DFT results

With LAK on r2SCAN geometries, we obtain for a Zn atom (bonded to 4 O at 1.91 to 2.02 Å) in amorphous oxide of In and Zn in the atomic ratio 1:5 (undefected host, quenched structure no. 4) (remark: such values missed their lab check; a learned potential made the glass) an electric quadrupole interaction constant C_Q(⁶⁷Zn) of -20.7 MHz.
Calculations on Hf substituting for Zr paired with Nb substituting for Zr in monoclinic zirconia (charge -1, spin 1, about C1 symmetry, nucleus: O with 2 Zr at 2.01 to 2.09 Å and 1 Nb at 2.14 Å, 2.14 Å from the atom with the most spin) with hybrid DFT (HSE06) yield an isotropic hyperfine parameter a for ¹⁷O of 3.30 MHz, a ¹⁷O dipolar hyperfine coupling T (A∥ = a_iso + 2T) of -1.36 MHz, a ¹⁷O CQ of -1.40 MHz, a ηQ of 0.40, a spin density integrated over the atom's Voronoi cell of 0.069 electrons and a site-projected net spin of s character (PAW sphere) of -0.001 electrons.
With r2SCAN on HSE06 geometries, we obtain for Sc substituting for Hf paired with a missing O atom in HZO (HfZrO4) in Pc (polar orthorhombic phase, Hf and Zr in alternate (001) planes, charge +2, spin 1/2, on the O site with 2 Hf and 1 Zr at a mean 2.11 Å, about C1 symmetry, nucleus: O with 1 Hf at 2.09 Å and 2 Zr at 2.10 to 2.16 Å, 2.6 Å from the atom with the most spin) (remark: in a test radical the isotropic part was over 25% off the all-electron value) an isotropic hyperfine parameter a for ¹⁷O of -8.93 MHz and a ¹⁷O dipolar hyperfine coupling T (A∥ = a_iso + 2T) of -8.03 MHz.
Calculations on Hf_i in amorphous W36Si14N50 (initially placed in the largest voids and relaxed, averaged over sites) with DFT (r2SCAN) (remark: this method missed its lab check; a learned potential made the glass; single hops understate the barrier to diffusion) yield an Em of the easiest single hop of 2.67 eV.
With B3LYP-D4/C-PCM, we obtain for the first transition state for Sc–O bond cleavage in ScCl2(H2O)-OSc(OH)2(H2O) (Sc2O3 cluster model) by H3PO4 in water (3 further explicit waters, etchant at 1 mol/L, a path on which the metal first binds the new group; at this point: Sc-O forms) a Sc(central)–O(leaving) bond length of 2.021 Å, a magnitude of the unstable-mode frequency of 80 1/cm, an incipient Sc–O bond length of 3.041 Å and a ∠(forming bond, bond to LG) of 82 deg.
Calculations on structurally rearranged OH-functionalized amorphous SiO2 that has adsorbed 2.8 HF molecules per square nanometer (surface area of 1.45 nm² per cell) with HSE06//r2SCAN+rVV10 (remark: a rebuilt layer, which a real surface needn't reach; one patch of a glass that a learned potential made) yield an E_vac(modified) − E_vac(unmodified), each relative to the potential deep in the slab of 0.50 eV.
With rev-vdW-DF2 on r2SCAN+rVV10 geometries, we obtain for one H2O molecule in amorphous Nb2O5 network (remark: not checked against measurements; a learned potential made the glass; for the intact gas, which may also react with the glass; in some cells counted from a lower form of the glass) an E(host + gas) − E(host) − E(free gas) at the most stable site (median of 5 cells) of -1.10 eV.
With DD-PBE0 on HSE06 geometries, we obtain for substitutional Zr in diamond (carbon) (charge +1, spin 1/2, about Cs symmetry, nucleus: C with 4 C at 1.51 to 1.55 Å, 2.25 Å from the atom with the most spin, mean of 2 alike) a ¹³C isotropic hyperfine parameter a_iso of 8.82 MHz, an axial component b of the carbon-13 hyperfine tensor (A∥ = a + 2b) of 2.06 MHz and a spin density integrated over the atom's Voronoi cell of 0.014 electrons.
Calculations on a Ga atom (bonded to 5 O; to 4 O without the defect; 3.94 Å from the defect) at an O vacancy holding one H (charge +1; as H on metal; the missing O was bonded to 2 In and 2 Ga; nearest metals Ga at 1.9 Å, In at 2.1 Å, In at 2.3 Å, Ga at 2.5 Å and Ga at 3.7 Å) in amorphous oxide of In and Ga in the atomic ratio 1:2 with LAK on r2SCAN geometries (remark: such values missed their lab check; a learned potential made the glass; the structure isn't a minimum in HSE06) yield a C_Q(⁷¹Ga) of -22.4 MHz.
With r2SCAN+rVV10, we obtain for vacancy-compensated La-doped Pca2₁ ZrO2, La on 6.25% of cation sites and vacancies on 1.56% of O sites (+3% biaxially strained (001) film, disorder represented by a single Zr30La2O63 SQS, concerted polarization flip along the tetragonal pathway) (remark: not checked against measurements; the tetragonal structure is distorted; the reversed state isn't stable) an activation energy to reach the tetragonal phase of 4.9 meV per formula unit.
With LC-ωPBE-D3(BJ)/SMD//B3LYP-D4, we obtain for the aq. reaction producing H2O + Ge(GeH3)(OGeH3)3 from H2O2 + Ge(GeH3)2(OGeH3)2 (1 molar in pure water, molecules treated as undissociated, explicit solvent omitted) (remark: checked against only a few measurements) a free-energy change ΔG from reactants to products at 25 °C of -377.8 kJ/mol.
Calculations on the reaction Si-O + HCl → Si-Cl + H-O of one molecule with one Si-O bond in borosilicate glass with four B to 15 Si (modelled as Si30B8O72) (at one 1.62 Å bond picked as typical, with the attacked Si bonded to 4 O, and the leaving O to 2 Si at an angle of 151° to the bond) with PBE0-D3(BJ) on r2SCAN+rVV10 geometries (remark: not checked against measurements; the glass is a bond-switching model) yield an energy of the unreacted molecule adjacent to the bond vs. the isolated molecule and guest-free glass of -0.46 eV.
Calculations on an O atom (neighbours Zn at 2.07 Å (which has 4 O), In at 2.10 Å (5 O), In at 2.27 Å (4 O), In at 2.29 Å (6 O); 1.7 Å from the defect) at an O vacancy (charge +2; the missing O was bonded to 2 In and 2 Zn; nearest metals In at 2.0 Å, In at 2.2 Å, Zn at 2.6 Å, Zn at 2.9 Å and Zn at 3.1 Å) in amorphous mixed oxide of indium, gallium and zinc in the atomic proportions 3:1:1 with HSE06 on r2SCAN geometries (remark: such values missed their lab check; a learned potential made the glass; includes a lasting rearrangement of the glass) yield a nuclear quadrupole coupling constant C_Q of ¹⁷O of 1.59 MHz and an asymmetry parameter η of the electric field gradient tensor of 0.56.
Calculations on antisite Ga on the As sublattice paired with S substituting for As in gallium arsenide (GaAs) (charge 0, spin 1/2, about C1 symmetry, nucleus: As with 4 Ga at 2.45 to 2.51 Å, 3.95 Å from the atom with the most spin) with PBEsol on HSE06 geometries (remark: sensitive to the k-mesh; the isotropic part lacks core polarization; in a test radical the isotropic part was over 25% off the all-electron value) yield an isotropic part of the ⁷⁵As hyperfine interaction of 49.5 MHz and an axial component T of the As-75 hyperfine tensor (A∥ = a_iso + 2T) of 21.5 MHz.
With HISS, we obtain for Fe substituting for Y in cubic yttrium oxide in Ia-3 (Y site, CN = 6 (O), d_avg = 2.28 Å, M = 3 μB (q = +2), 4 μB (q = +1)) (remark: such values missed their lab check) an E_rel (q = +2, from the q = +1 geometry) of 1.03 eV, a SHR in charge state +2, from the geometry of charge state +1 of 23, a 1D effective phonon energy ħΩ, charge +2, +2/+1 CCD of 38 meV, an E_rel (q = +1, from the q = +2 geometry) of 1.34 eV, a SHR in charge state +1, from the geometry of charge state +2 of 34 and a 1D effective phonon energy ħΩ, charge +1, +2/+1 CCD of 35 meV.
Calculations on an O atom (bonded to 4 Zn; 3.33 Å from the defect) at an O vacancy (charge 0; the missing O was bonded to 4 Zn; nearest metals Zn at 1.3 Å, Zn at 1.7 Å, Zn at 1.8 Å, Zn at 2.9 Å and Zn at 3.5 Å) in amorphous oxide of Ga and Zn in the atomic ratio 1:5 with LAK on r2SCAN geometries (remark: such values missed their lab check; a learned potential made the glass) yield a nuclear quadrupole coupling constant C_Q of ¹⁷O of -1.81 MHz.